Calculated properties

| Compound | Space group | Case | Method | Remark | Bismuth Bader net charge at a total defect charge of +3 [e] | Bismuth Bader net charge at a total defect charge of +1 [e] | Bismuth Bader net charge at a total defect charge of -1 [e] |
|---|---|---|---|---|---|---|---|
| PZT 50/50 | R3m, No. 160 | Bi_Pb, Wyckoff 3a site, 9-fold coordinated by O, mean neighbour distance 2.77 Å | r2SCAN meta-GGA | this charge state isn't settled | 1.98 | 1.94 | 0.95 |